Simulation summary

- monoclinic ZrO2 in P21/c, Ge on Zr's site next to interstitial F, charge 0, spin 1/2, about C1 symmetry, nucleus: Zr with 8 O at 2.05 to 2.38 Å, 2.23 Å from the atom with the most spin: hybrid DFT (HSE06) (remark: a lower, rearranged state exists; the isotropic part lacks core polarization) anisotropic component (A∥ − A_iso)/2 of the ⁹¹Zr hyperfine tensor 0.41 MHz